Relaxed structures from a DFT study of these cases:
- the reaction La(dmae)* + F* + Hdmae(g) → La(dmae)2* + HF(g) (dmae = 2-dimethylaminoethoxide) at a top La atom (originally bonded to 9 F) on LaF3(0001)
- the reaction La(dmae)2* + F* → La vacancy + LaF(dmae)2(g) (dmae = 2-dimethylaminoethoxide) at a top La atom (originally bonded to 9 F) on LaF3(0001)
- the reaction La* + 3 F* → La vacancy + LaF3(g) at a top La atom (originally bonded to 9 F) on LaF3(0001)
- the reaction La* + 3 F* + 2 Hdmae(g) → La vacancy + LaF(dmae)2(g) + 2 HF(g) (dmae = 2-dimethylaminoethoxide) at a top La atom (originally bonded to 9 F) on LaF3(0001)
- the etch reaction LaF3(s) + 2 Hdmae(g) → LaF(dmae)2(g) + 2 HF(g) (dmae = 2-dimethylaminoethoxide) of bulk LaF3 (P-3c1)
- a top La atom (originally bonded to 9 F) carrying 1 dmae (the surface has 1 F fewer; dmae = 2-dimethylaminoethoxide) on LaF3(0001)
- a top La atom (originally bonded to 9 F) carrying 2 dmae (the surface has 2 F fewer; dmae = 2-dimethylaminoethoxide) on LaF3(0001)

They can include metastable forms and reference structures, such as a clean host or a free molecule. Learned potentials proposed many of the starting structures, and made any amorphous part.

A slab (C8F79H20La27N2O2), relaxed in r2SCAN+rVV10 with the first 24 atoms held:
138
Lattice="12.3864 0 0 6.1932 10.727 0 0 0 30" pbc="T T F"
F 9.851 0.834 6.003
F 6.738 0.966 6.004
F 1.99 1.778 6.003
F 3.66 4.408 6.004
F 12.938 4.535 6
F 8.18 5.353 6.004
F 9.845 7.982 6
F 6.738 8.114 6.003
F 14.376 8.937 6
F 10.323 3.577 6.57
F 16.513 7.152 6.57
F 10.322 10.725 6.57
F 0 0 7.025
F 6.193 3.575 7.03
F 12.386 7.151 7.018
La 8.314 2.275 7.205
La 4.007 2.389 7.205
La 12.455 2.486 7.204
La 14.505 5.848 7.205
La 10.198 5.968 7.205
La 6.259 6.062 7.205
La 8.312 9.424 7.204
La 16.392 9.543 7.204
La 12.455 9.638 7.205
F 8.257 0 8.027
F 2.065 3.573 8.027
F 8.254 7.151 8.027
F 2.286 0.915 8.412
F 5.838 1.131 8.41
F 10.454 1.535 8.407
F 8.484 4.49 8.412
F 12.031 4.708 8.411
F 4.26 5.104 8.401
F 14.67 8.068 8.409
F 5.84 8.285 8.403
F 10.454 8.678 8.412
F 8.075 2.18 9.608
F 12.651 2.323 9.615
F 4.046 2.649 9.601
F 14.266 5.749 9.596
F 6.458 5.9 9.6
F 10.238 6.228 9.604
F 8.07 9.333 9.602
F 12.653 9.478 9.614
F 16.443 9.806 9.598
F 4.129 0 10.338
F 10.328 3.58 10.346
F 4.131 7.154 10.33
La 6.182 1.138 10.842
La 2.104 1.203 10.845
La 10.324 1.239 10.849
La 4.118 4.805 10.82
La 8.301 4.777 10.835
La 6.183 8.3 10.818
La 14.491 8.353 10.835
La 12.377 4.715 10.852
La 10.32 8.383 10.852
F 6.198 3.569 11.022
F 12.393 7.145 11.023
F 6.205 10.717 11.037
F 8.272 0.004 11.267
F 2.082 3.58 11.27
F 8.267 7.159 11.257
F 4.159 2.069 12.049
F 5.946 6.074 12.043
F 14.699 6.137 12.03
F 16.556 9.223 12.034
F 12.146 2.506 12.092
F 8.516 2.585 12.061
F 10.347 5.648 12.052
F 8.528 9.725 12.053
F 12.109 9.658 12.083
F 10.296 0.879 13.236
F 4.144 4.488 13.235
F 1.849 1.326 13.292
F 6.44 1.367 13.258
F 8.046 4.942 13.287
F 12.617 4.982 13.262
F 10.272 8.045 13.296
F 6.469 8.454 13.256
F 14.202 8.48 13.271
F 4.133 7.153 13.638
F 10.365 3.537 13.739
F 4.164 0.01 13.752
La 4.132 2.298 14.432
La 8.346 2.441 14.448
La 10.313 5.822 14.447
La 14.541 6.039 14.416
La 16.505 9.42 14.417
La 8.367 9.591 14.435
La 6.088 6.048 14.451
La 12.339 2.409 14.608
La 12.319 9.603 14.582
F 14.461 3.638 14.828
F 6.202 3.65 14.877
F 12.37 7.165 14.934
F 14.474 10.72 14.853
F 18.544 10.674 14.85
F 8.247 7.144 14.965
F 10.267 1.682 15.684
F 8.822 4.416 15.727
F 11.871 4.536 15.711
F 4.111 5.377 15.672
F 14.99 8.008 15.677
F 5.629 8.054 15.695
O 2.425 0.946 15.763
O 5.759 1.052 15.751
F 10.273 8.983 15.759
C 2.319 0.659 17.129
C 5.888 1.239 17.132
H 2.343 3.261 17.238
H 8.393 0.19 17.345
H 0.207 0.256 17.327
H 8.708 10.315 17.337
H 6.854 1.713 17.38
N 12.844 2.315 17.392
N 12.896 9.644 17.389
H 5.123 1.933 17.527
H 14.934 9.195 17.53
H 13.369 4.319 17.616
H 13.257 7.591 17.574
H 11.543 8.059 17.625
C 0.945 0.966 17.711
H 3.082 1.199 17.709
H 10.939 10.253 17.687
C 13.806 3.34 17.807
H 11.155 3.493 17.796
C 14.255 9.994 17.819
H 10.882 1.751 17.888
C 12.549 8.332 17.944
C 11.938 10.648 17.873
C 11.587 2.546 18.117
H 1 0.827 18.806
H 14.035 3.255 18.881
H 14.294 10.122 18.912
H 5.862 0.078 18.96
H 12.587 8.341 19.044
H 11.769 2.572 19.202

A slab (C8F79H20La27N2O2), relaxed in r2SCAN+rVV10 with the first 24 atoms held:
138
Lattice="12.3864 0 0 6.1932 10.727 0 0 0 30" pbc="T T F"
F 9.851 0.834 6.003
F 6.738 0.966 6.004
F 1.99 1.778 6.003
F 3.66 4.408 6.004
F 12.938 4.535 6
F 8.18 5.353 6.004
F 9.845 7.982 6
F 6.738 8.114 6.003
F 14.376 8.937 6
F 10.323 3.577 6.57
F 16.513 7.152 6.57
F 10.322 10.725 6.57
F 0 0 7.025
F 6.193 3.575 7.03
F 12.386 7.151 7.018
La 8.314 2.275 7.205
La 4.007 2.389 7.205
La 12.455 2.486 7.204
La 14.505 5.848 7.205
La 10.198 5.968 7.205
La 6.259 6.062 7.205
La 8.312 9.424 7.204
La 16.392 9.543 7.204
La 12.455 9.638 7.205
F 14.444 3.569 8.003
F 8.254 7.158 8.007
F 14.459 10.725 8
F 2.275 0.897 8.415
F 5.844 1.174 8.415
F 10.477 1.525 8.407
F 8.448 4.468 8.416
F 12.026 4.727 8.418
F 4.291 5.082 8.404
F 14.654 8.051 8.428
F 5.828 8.311 8.408
F 10.478 8.676 8.42
F 8.16 2.097 9.611
F 12.654 2.353 9.618
F 3.952 2.613 9.609
F 14.344 5.668 9.592
F 6.471 5.994 9.606
F 10.139 6.198 9.591
F 8.1 9.319 9.614
F 12.696 9.591 9.605
F 16.393 9.794 9.616
F 10.311 3.599 10.415
F 16.496 7.141 10.397
F 10.356 10.725 10.406
F 6.2 3.566 10.715
F 12.398 7.145 10.679
La 6.222 1.143 10.844
La 2.124 1.202 10.843
La 10.301 1.238 10.827
La 12.402 4.728 10.83
La 4.104 4.779 10.826
La 8.277 4.815 10.839
La 6.181 8.279 10.831
La 10.307 8.36 10.847
La 14.471 8.376 10.852
F 6.197 10.722 10.973
F 8.262 7.186 11.248
F 2.053 3.557 11.272
F 14.492 10.725 11.32
F 10.517 5.784 12.039
F 14.533 6.209 12.042
F 4.294 2.139 12.08
F 12.086 2.464 12.075
F 8.356 2.636 12.077
F 5.917 5.927 12.08
F 16.61 9.206 12.068
F 12.176 9.444 12.068
F 8.51 9.797 12.077
F 6.612 1.013 13.245
F 3.716 4.455 13.187
F 8.196 5.321 13.202
F 6.564 8.384 13.238
F 10.212 0.91 13.272
F 1.895 1.471 13.312
F 12.656 4.789 13.313
F 10.163 8.08 13.291
F 14.336 8.521 13.367
F 4.206 0.055 13.749
F 10.214 3.599 13.682
F 4.231 7.041 13.753
F 6.215 3.598 14.114
La 10.269 5.879 14.433
La 14.584 5.946 14.429
La 16.551 9.366 14.423
La 8.282 2.309 14.467
La 4.064 2.397 14.484
La 12.207 2.498 14.464
La 8.402 9.629 14.461
La 12.358 9.635 14.549
La 6.27 6.025 14.594
F 12.395 0.06 14.766
F 12.402 7.141 14.789
F 14.572 10.626 15.038
F 14.297 3.563 15.128
F 8.335 7.225 15.158
F 8.388 4.448 15.577
O 4.25 4.888 15.647
F 5.795 8.226 15.638
O 5.941 1.252 15.732
F 10.293 1.842 15.734
F 11.658 4.505 15.742
F 10.346 8.971 15.705
F 2.691 0.852 15.776
F 15.162 7.804 15.795
C 4.141 4.667 17.028
C 5.862 1.276 17.139
H 3.688 3.681 17.245
H 6.136 3.927 17.273
N 12.783 9.625 17.335
H 8.28 0.168 17.441
H 10.815 10.29 17.443
H 5.031 1.916 17.487
H 3.465 5.398 17.501
N 6.188 5.987 17.479
H 13.107 7.565 17.526
H 11.399 8.058 17.506
H 6.774 1.719 17.571
H 4.489 7.245 17.584
H 14.808 9.167 17.562
C 5.503 4.711 17.701
H 8.083 5.102 17.672
H 8.054 6.863 17.848
C 11.801 10.637 17.755
C 12.393 8.315 17.867
C 14.116 9.954 17.853
H 6.012 7.998 18.029
C 7.523 5.939 18.083
C 5.433 7.081 18.101
H 5.397 4.5 18.781
H 5.608 0.009 18.855
H 12.387 8.322 18.968
H 14.093 10.03 18.951
H 7.458 5.837 19.177
H 5.24 6.856 19.163

A slab (C8F79H20La27N2O2), relaxed in r2SCAN+rVV10 with the first 24 atoms held:
138
Lattice="12.3864 0 0 6.1932 10.727 0 0 0 30" pbc="T T F"
F 9.851 0.834 6.003
F 6.738 0.966 6.004
F 1.99 1.778 6.003
F 3.66 4.408 6.004
F 12.938 4.535 6
F 8.18 5.353 6.004
F 9.845 7.982 6
F 6.738 8.114 6.003
F 14.376 8.937 6
F 10.323 3.577 6.57
F 16.513 7.152 6.57
F 10.322 10.725 6.57
F 0 0 7.025
F 6.193 3.575 7.03
F 12.386 7.151 7.018
La 8.314 2.275 7.205
La 4.007 2.389 7.205
La 12.455 2.486 7.204
La 14.505 5.848 7.205
La 10.198 5.968 7.205
La 6.259 6.062 7.205
La 8.312 9.424 7.204
La 16.392 9.543 7.204
La 12.455 9.638 7.205
F 8.268 0.001 8.004
F 14.444 3.568 8.001
F 8.252 7.16 8.005
F 2.28 0.895 8.411
F 5.843 1.178 8.412
F 10.473 1.532 8.414
F 8.446 4.469 8.396
F 12.032 4.734 8.432
F 4.289 5.08 8.408
F 14.66 8.045 8.432
F 5.826 8.302 8.411
F 10.472 8.671 8.418
F 8.149 2.13 9.609
F 12.661 2.342 9.618
F 3.949 2.612 9.606
F 14.367 5.65 9.611
F 6.468 5.987 9.6
F 10.102 6.184 9.594
F 8.085 9.328 9.608
F 12.695 9.606 9.598
F 16.42 9.791 9.616
F 10.329 3.603 10.423
F 16.483 7.134 10.421
F 10.35 10.713 10.412
F 12.385 7.142 10.573
F 6.187 3.57 10.736
La 6.219 1.138 10.833
La 2.118 1.185 10.833
La 10.3 1.237 10.836
La 4.074 4.771 10.83
La 8.282 4.794 10.8
La 6.164 8.295 10.822
La 10.297 8.34 10.841
La 12.423 4.737 10.863
La 14.451 8.359 10.875
F 6.193 10.725 10.986
F 8.235 7.178 11.24
F 8.299 0 11.282
F 2.053 3.532 11.286
F 4.276 2.129 12.063
F 12.083 2.457 12.079
F 8.388 2.624 12.07
F 10.569 5.812 12.052
F 5.897 5.961 12.058
F 14.436 6.218 12.095
F 16.617 9.213 12.074
F 12.163 9.399 12.057
F 8.472 9.767 12.064
F 8.229 5.325 13.141
F 6.65 0.974 13.219
F 3.675 4.455 13.205
F 10.255 0.911 13.305
F 1.87 1.397 13.327
F 10.115 8.07 13.27
F 6.486 8.391 13.315
F 14.337 8.64 13.325
F 12.684 4.725 13.357
F 4.242 0.044 13.719
F 10.199 3.623 13.702
F 4.127 7.011 13.739
F 6.222 3.579 13.918
La 4.088 2.39 14.448
La 10.248 5.902 14.44
La 6.263 6.004 14.436
La 16.541 9.315 14.447
La 8.429 9.65 14.441
La 8.264 2.325 14.47
La 12.177 2.472 14.461
La 12.403 9.635 14.544
La 14.566 5.879 14.595
F 12.392 7.136 14.744
F 6.197 10.723 14.885
F 8.285 7.245 15.122
F 14.595 10.661 15.07
F 14.31 3.482 15.155
F 8.25 4.504 15.553
O 4.424 4.842 15.604
O 5.984 1.344 15.676
F 11.658 4.526 15.74
F 14.987 7.927 15.736
F 10.358 8.952 15.656
F 2.77 0.835 15.784
F 10.276 1.911 15.761
F 5.566 7.927 15.772
C 4.704 4.838 16.986
C 5.801 1.436 17.069
H 5.533 4.152 17.22
H 4.958 2.104 17.325
H 5.029 5.835 17.324
N 12.6 9.769 17.331
H 3.121 3.449 17.367
H 12.693 7.677 17.395
H 10.666 10.523 17.358
H 8.126 0.261 17.469
H 6.684 1.887 17.55
H 13.302 3.885 17.647
N 14.777 5.376 17.646
H 11.079 8.357 17.622
H 14.615 9.257 17.551
C 5.461 0.101 17.705
C 3.482 4.403 17.765
H 15.94 7.117 17.94
C 12.13 8.486 17.863
C 13.938 10.049 17.861
H 12.726 5.482 18.109
C 13.558 4.785 18.203
C 15.133 6.569 18.422
H 14.276 7.229 18.489
H 5.423 0.219 18.803
H 3.738 4.244 18.828
H 12.264 8.433 18.954
H 13.915 10.103 18.961
H 13.688 4.528 19.266
H 15.437 6.291 19.444

A molecule (C8FH20LaN2O2), relaxed in r2SCAN+rVV10:
34
C8FH20LaN2O2
La -0.679 -0.764 0.838
F -1.774 -2.089 2.155
O -1.685 0.339 -0.84
C -1.701 1.712 -1.02
C -0.74 2.398 -0.048
N -0.911 1.894 1.328
C 0.125 2.442 2.203
C -2.244 2.194 1.851
H -2.717 2.123 -0.888
H -1.395 2.003 -2.039
H -0.86 3.494 -0.076
H 0.291 2.166 -0.336
H 0.003 2.042 3.211
H 1.104 2.143 1.83
H 0.071 3.539 2.257
H -2.323 1.823 2.874
H -2.444 3.275 1.857
H -3.003 1.704 1.242
O 1.543 -0.483 1.005
C 2.491 -0.837 0.059
C 1.82 -1.208 -1.264
N 0.688 -2.13 -1.054
C -0.043 -2.337 -2.304
C 1.129 -3.408 -0.495
H 3.113 -1.679 0.407
H 3.196 -0.016 -0.153
H 2.546 -1.641 -1.973
H 1.402 -0.305 -1.722
H -0.892 -2.999 -2.128
H -0.422 -1.379 -2.66
H 0.595 -2.79 -3.076
H 0.268 -4.065 -0.369
H 1.856 -3.909 -1.151
H 1.592 -3.251 0.479

A molecule (C8FH20LaN2O2), relaxed in r2SCAN+rVV10:
34
C8FH20LaN2O2
La 0.789 0.59 1.421
F -0.7 0.008 2.888
O 2.559 -0.709 1.043
C 2.526 -2.094 0.992
C 1.111 -2.617 1.237
N 0.113 -1.924 0.399
C 0.372 -2.157 -1.019
C -1.229 -2.385 0.758
H 3.178 -2.552 1.753
H 2.896 -2.466 0.021
H 0.828 -2.432 2.279
H 1.061 -3.708 1.072
H 0.401 -3.232 -1.257
H 1.325 -1.712 -1.306
H -0.422 -1.703 -1.613
H -1.34 -3.468 0.596
H -1.42 -2.151 1.804
H -1.972 -1.87 0.148
O 1.157 2.762 1.053
C 0.415 3.654 0.303
C -0.918 3.025 -0.098
N -0.732 1.655 -0.622
C -2.034 1.052 -0.896
C 0.092 1.658 -1.831
H 0.959 3.975 -0.602
H 0.186 4.579 0.857
H -1.45 3.648 -0.837
H -1.557 2.939 0.787
H -1.9 0.041 -1.281
H -2.618 1.002 0.024
H -2.601 1.63 -1.641
H 0.172 0.641 -2.217
H -0.341 2.294 -2.617
H 1.092 2.025 -1.6
